r2SCAN+rVV10 run on Zn3TeO6 (R3) finished: electron density-of-states effective mass = 0.26 mₑ, electron effective mass in the lightest direction = 0.27 mₑ, largest principal value of the conduction-band effective mass tensor = 0.27 mₑ, energy of the next band above the CBM at the same k-point, relative to the CBM = 4.42 eV, m*_DOS,h = 6.24 mₑ, minimum eigenvalue of the hole effective-mass tensor = 2.75 mₑ
r2SCAN+rVV10 run on S₃SnZr (Pnma) finished: electron density-of-states effective mass = 2.83 mₑ, electron effective mass in the lightest direction = 0.31 mₑ, largest principal value of the conduction-band effective mass tensor = 11.4 mₑ, energy of the next band above the CBM at the same k-point, relative to the CBM = 0.08 eV, m*_DOS,h = 1.25 mₑ, minimum eigenvalue of the hole effective-mass tensor = 0.60 mₑ
r2SCAN+rVV10 run on AgFe₂GaTe₄ (I4̄2m) finished: electron density-of-states effective mass = 0.95 mₑ, electron effective mass in the lightest direction = 1.05 mₑ, largest principal value of the conduction-band effective mass tensor = 1.31 mₑ, energy of the next band above the CBM at the same k-point, relative to the CBM = 0.21 eV, m*_DOS,h = 1.06 mₑ, minimum eigenvalue of the hole effective-mass tensor = 0.62 mₑ
r2SCAN+rVV10 run on BaK₂SnTe₄ (I4̄2m) finished: electron density-of-states effective mass = 0.39 mₑ, electron effective mass in the lightest direction = 0.36 mₑ, largest principal value of the conduction-band effective mass tensor = 0.44 mₑ, energy of the next band above the CBM at the same k-point, relative to the CBM = 1.64 eV, m*_DOS,h = 1.17 mₑ, minimum eigenvalue of the hole effective-mass tensor = 0.66 mₑ
r2SCAN+rVV10 run on pyrite-type magnesium ditelluride (Pa3̄) finished: electron density-of-states effective mass = 0.53 mₑ, electron effective mass in the lightest direction = 0.58 mₑ, largest principal value of the conduction-band effective mass tensor = 0.58 mₑ, energy of the next band above the CBM at the same k-point, relative to the CBM = 1.39 eV, m*_DOS,h = 3.13 mₑ, minimum eigenvalue of the hole effective-mass tensor = 0.57 mₑ
DFT-r2SCAN run on CaCu₂O₂ (I4₁/amd) finished: electron density-of-states effective mass = 0.27 mₑ, electron effective mass in the lightest direction = 0.24 mₑ, largest principal value of the conduction-band effective mass tensor = 0.39 mₑ, energy of the next band above the CBM at the same k-point, relative to the CBM = 0.41 eV, m*_DOS,h = 3.10 mₑ, minimum eigenvalue of the hole effective-mass tensor = 1.29 mₑ
r2SCAN+rVV10 run on Hg₂MoO₄ (mercury(I) molybdate) (P2/c) finished: electron density-of-states effective mass = 0.76 mₑ, electron effective mass in the lightest direction = 0.51 mₑ, largest principal value of the conduction-band effective mass tensor = 1.31 mₑ, energy of the next band above the CBM at the same k-point, relative to the CBM = 0.96 eV, m*_DOS,h = 1.16 mₑ, minimum eigenvalue of the hole effective-mass tensor = 0.65 mₑ
DFT-r2SCAN run on BeSiN2 (P-4m2) finished: electron density-of-states effective mass = 0.60 mₑ, electron effective mass in the lightest direction = 0.30 mₑ, largest principal value of the conduction-band effective mass tensor = 0.42 mₑ, energy of the next band above the CBM at the same k-point, relative to the CBM = 0.00 eV, m*_DOS,h = 3.34 mₑ, minimum eigenvalue of the hole effective-mass tensor = 1.05 mₑ